DFT results

crystal	symmetry	system	functional	remark	result	measured
Sn3Pb3Cd2S8	Pmm2	-	DFT-r2SCAN	-	Cd–neighbour distance averaged over the 6 closest atoms 2.815 Å	-
Pb5SnO8	P-1	-	DFT-HSE06	-	me* 0.81 m₀	-
Al5InBa5	P-6m2	Ga dopant on an Al site (Ga_{Al}) (4-fold site), 1-in-15 replacement	r2SCAN+D3(BJ)-ATM	doubtful: the cells may differ in a second way, such as a distortion that only some of them made, so their differences needn't come from the stated change	energy of substitution -0.5 eV	-
IrRuMoW	Pmmm	Pd dopant on a Ru site (Pd_{Ru}), 1-in-8 replacement	DFT-PBEsol	-	D(E) averaged from about 0.4 eV below to about 0.4 eV above EF 0.721 states/eV per atom	-
ScBaB2O6	R-3	-	DFT-PBEsol	-	D(E) averaged from about 0.4 eV below to about 0.4 eV above EF 0.474 states/eV per atom	-
Hf8Al2C3N3	P-3m1	P substituting for N (site 2 of 2), 1 in 9	DFT-r2SCAN	doubtful	energy of substitution 2.6 eV	-
AlCu2Ti (10-10) surface	P6_3/mmc	slab thickness = 7.1 Å	DFT-PBEsol	-	D(E) averaged from about 0.2 eV below to about 0.2 eV above EF 0.834 states/eV per atom	-
NiSrBaF6	P3m1	-	WC	-	net magnetization 0.2 μB per atom	-
Pt2Rb8AsP3	Cm	-	MACE-MPA-0 (machine-learned potential)	-	heat of formation -0.4 eV atom⁻¹	-
Ag5SrSe4 (100) surface	Immm	slab thickness = 8.4 Å	PET-OMat-S (machine-learned potential)	-	surface energy σ 0.3 J/m^2	-
ZnCuLa2Si2	P-6m2	neutral La vacancy (V_{La}), 24 atoms/cell	r2SCAN+SOC	-	D(E) averaged from about 0.4 eV below to about 0.4 eV above EF 0.479 states/eV per atom	-
RhCo	I41/amd	-	PET-OMat-S (machine-learned potential)	-	mean atomic volume 12 Å^3/atom	-
LaCuGa	P31m	neutral Cu vacancy (next to 3 Ga and 6 La), 27-atom cell	r2SCAN+SOC	-	D(E) averaged from about 0.4 eV below to about 0.4 eV above EF 0.564 states/eV per atom	-
ZnPS3	P-1	two-dimensional structure, 1 layer thick	HSE06+D3	doubtful	direction-averaged hole mass mh (harmonic mean) 0.748 m₀	-
ordered Ca3Ga0.5Al0.5 (100) surface	I4/mmm	slab thickness = 10.5 Å	vdW-DF3-opt1	-	E_vac − EF 3.0 eV	-
Ru4Cs2AsP3	Amm2	-	DFT-r2SCAN	-	polycrystalline shear wave velocity 2.285 km s⁻¹; elastic Debye temperature θD 264.4 K	-
Ga2MoTi3	P4/mmm	-	r2SCAN+SOC	-	heat of formation -0.4 eV atom⁻¹	-
NpP	Fm-3m	Hf substituting for Np, 1 in 16	DFT-PBEsol	-	energy of substitution -1.6 eV	-
KH3Cu2S2O10	C2/m	-	DFT-PBEsol	-	calculated largest spacing between adjacent energy levels near the Fermi level 3.087 eV; calculated E_LUMO − E_HOMO 0.456 eV	-
Ni4Sr4Sb3AsN2	P1	-	DFT-r2SCAN	-	heat of formation -0.7 eV atom⁻¹	-
SrGe2I6	-	two-dimensional structure	DFT-r2SCAN	-	conduction band minimum below the vacuum level 3.6 eV	-
SiC	Amm2	-	HISS	-	calculated band-gap energy 1.5 eV	SiC (6H): band gap = 3.0 eV (indirect, approximate)
ZrLa2O5	Cmcm	neutral O vacancy (V_{O}) (next to 3 La and 1 Zr), 32 atoms/cell	DFT-r2SCAN	-	calculated largest spacing between adjacent energy levels near the Fermi level 3.161 eV; calculated E_LUMO − E_HOMO 0.951 eV	-
PtTi2ScN	I4/mcm	neutral Pt vacancy (V_{Pt}), 30 atoms/cell	DFT-HSE06	-	D(E) averaged from about 0.4 eV below to about 0.4 eV above EF 0.322 states/eV per atom	-
Nb5Mo4	I4/mmm	(110) surface, 13.6 Å film	HSE03	-	calculated band-gap energy 0.0 eV	-
ZnCdMgSe3	P3m1	As dopant on a Se site (As_{Se}) (next to 1 Cd and 3 Mg), 1-in-12 replacement	DFT-r2SCAN	-	energy of substitution 2.8 eV	-
Sn3Pd2RhY3	P-62m	-	PET-OMat-S (machine-learned potential)	without LO-TO splitting	highest phonon wavenumber at q = 0 (without LO–TO splitting) 181 cm⁻¹	-
Ga2Au2Ba	I4/mmm	neutral Ga on the Au site (Ga_{Au}), vs. pure elements, 25 atoms/cell	DFT-PBEsol	-	E_form 0.1 eV	-
MoTaS2Se2	Pmc2_1	-	r2SCAN+rVV10	-	heat of formation -1.0 eV atom⁻¹	-
Cu2ZrS3	C2/m	-	DFT-r2SCAN	-	calculated density 4.626 g/cm3; average nearest-neighbor distance 2.297 Å; a 18.42 Å; b lattice parameter 3.752 Å; lattice parameter c 6.569 Å; angle β between the conventional lattice vectors a and c 95.88 degrees	-
Sn4Ti6Y	R-3m	-	DFT-r2SCAN	-	calculated band-gap energy 0.0 eV	-
MnCrAs	P4/nmm	Ti dopant on a Mn site (Ti_{Mn}), 1-in-8 replacement	HSEsol	-	D(E) averaged from about 0.4 eV below to about 0.4 eV above EF 0.134 states/eV per atom; degree of spin polarisation around EF -34.49 %; net magnetic moment of the simulation cell (spin only) 2.912 Bohr magnetons; maximum atom-resolved spin moment 4.364 Bohr magnetons	-